nickel monosilicide (NiSi) (Pnma), interstitial S diffusion, host Ni pushed off its site and replaced by S in the relaxed initial state by r²SCAN+rVV10 on rescaled r²SCAN geometries (remark: not checked against measurements; the small cell strains the saddle, raising its energy; the barrier within one plane is at rougher settings; an unconverged hop may be higher; a lower path may have been missed) -> migration energy Em within the (100) plane excluding ZPE 1.51 eV, Em in the (100) plane (incl. r2SCAN ZPE) 1.51 eV